Computed values

the hcp Ru(0001) / 1 atomic plane of rock-salt TiN(001) / hcp Ru(0001) junction, listed from the bottom up, matched at 16:11:16 surface cells, strained by up to 2.1%, each crystal's close-packed rows turned from the last one's by 4° then 4°
functional: PBEsol
remark: the same calculation in r2SCAN missed its lab check; an idealized interface; a layer is distorted or partly rebuilt; a lower structure may exist
work of adhesion (between the lower Ru and the TiN): 2.75 J/m²